Calculated properties

With DFT (PBE), we obtain for monoclinic Ba2S6ScTa (P2_1/c, No. 14) a density of 4.76 g/cm^3, a signed distance to the hull of all other phases (positive above) of 18 meV atom⁻¹ and an E_coh per atom of 5.15 eV per atom. With r2SCAN+rVV10, we obtain for rhombohedral C9K (R-3m, No. 166) a magnetization M of 0.00 μB per atom. Calculations on orthorhombic Ag5PTe4 (Cmc2_1, No. 36) with r2SCAN+rVV10 yield a volume per atom of 26.0 Å3/atom. With r2SCAN+rVV10, we obtain for orthorhombic MoGe2 (molybdenum digermanide) (Pnma, No. 62) a density of 8.57 g/cm^3, a signed distance to the hull of all other phases (positive above) of -101 meV atom⁻¹, an E_coh per atom of 4.89 eV per atom and a density of states at the Fermi energy of 0.10 per eV per atom. Measurements on MoGe2 (β, MoSi2 type, I4/mmm) find a density of 8.91 g/cm³ (calculated from X-ray cell).